First-principles data

IrSn2 (Fm-3m)
functional: r²SCAN
phonon-limited resistivity at 300 K: 15 μΩ cm

LaIrF6 (Fm-3m)
functional: r²SCAN
remark: has imaginary modes; without LO-TO splitting
highest zone-center phonon frequency: 635 cm-1